Compound & Space group & Functional & Gd-5d N(EF) per eV per Gd atom & Gd-4f N(EF) per eV per Gd atom & Ni-3d N(EF) per eV per Ni atom \\
\hline
Gd3Ni & Pnma & r²SCAN & 0.98 & 0.034 & 0.31 \\